r²SCAN run on Al3NAs2 (I-4m2), +1.5% biaxial strain in the (001) plane finished: mean atomic volume = 17.9 A^3/atom
GGA-PBEsol run on tetragonal NaSr2SbO (P4/mmm, tetragonal) finished: average electron effective mass = 0.12 m₀